{"formula": "C", "sg": "Fd-3m", "case": "vanadium (V, which isn't a vacancy) on C's site", "xc": "HSE06", "distance from the V atom to its nearest neighbour, C (charge +1) [Å]": 1.74, "displacement of the V atom from the lattice site (charge +1) [Å]": 0.54, "distance from the V atom to its nearest neighbour, C (charge 0) [Å]": 1.78, "displacement of the V atom from the lattice site (charge 0) [Å]": 0.06, "distance from the V atom to its nearest neighbour, C (charge -1) [Å]": 1.80, "displacement of the V atom from the lattice site (charge -1) [Å]": 0.02}
{"formula": "3C-SiC", "case": "vanadium dopant on a C site", "xc": "DD-RSH-CAM", "distance from the V atom to its nearest neighbour, C (charge +3) [Å]": 2.00, "displacement of the V atom from the lattice site (charge +3) [Å]": 1.54, "distance from the V atom to its nearest neighbour, C (charge +2) [Å]": 2.01, "displacement of the V atom from the lattice site (charge +2) [Å]": 1.48, "distance from the V atom to its nearest neighbour, C (charge +1) [Å]": 2.12, "displacement of the V atom from the lattice site (charge +1) [Å]": 1.30}